Computed values

crystal & symmetry & case & functional & remark & result \\
\hline
cubic Y2O3 & Ia-3 & Si on Y's site next to Zr on Y's site, charge 0, on the Y site with 6 O at 2.25 to 2.33 Å, atom: Zr with 6 O at 2.04 to 2.25 Å, part of the defect & DFT-r2SCAN & - & ground-state Bader charge of Zr 2.61 e \\
α-cristobalite SiO2(101) with 4.9 F per nm² & - & Zr atom (in C6H18N3Zr; bonded to 3 N, and to F and O of the surface) of reacted Zr(NMe2)4 (split into C6H18FN3Zr (with F from the slab, on O and Si) and C2H6N (on Si)), coverage 0.61 per nm² & r2SCAN on r2SCAN+rVV10 geometries & other products may be lower & ground-state Bader charge of Zr 2.43 e; Bader charge of Zr with the core hole (hole charge included) 2.38 e; Bader electrons gained by the adsorbate upon core-hole creation (overestimates the charge transfer) 0.22 \\
a-Al$_{2}$O$_{3}$ (7.2 OH/nm²) & - & Zr atom (in C12H33N4Zr; bonded to 4 N, and to O of the surface) of reacted Zr(NEtMe)4 (turned into C12H33N4Zr (with H from the slab, on O)), coverage 0.45 per nm² & r2SCAN on r2SCAN+rVV10 geometries & one small patch, and a learned potential made the glass; the surface is metastable, as it has a lower form; other products may be lower & ground-state Bader charge of Zr 2.40 e; Bader charge of Zr with the core hole (hole charge included) 2.31 e; Bader electrons gained by the adsorbate upon core-hole creation (overestimates the charge transfer) 0.12 \\
monoclinic hafnium dioxide & - & Zr$_\text{Hf}$-N$_\text{i}$ associate, charge +1, atom: Zr with 7 O at 2.12 to 2.23 Å and 1 N at 2.16 Å, part of the defect & DFT-r2SCAN & - & ground-state Bader charge of Zr 2.58 e \\
substitutional Zr on the W site in amorphous Ta$_{40}$W$_{35}$Si$_{25}$ & - & mean over sites & DFT-r2SCAN & a learned potential made the glass & Zr Bader charge 1.17 e; atoms-in-molecules (AIM) volume of Zr 13.6 Å^3; magnetic moment per Zr atom 0 μ_B; minimum interatomic distance to Zr 2.54 Å \\